Simulation summary

r2SCAN run on Ag2CdSiSe3S [Pc, No. 7] finished: elastic shear modulus = 14 GPa, E-modulus = 39 GPa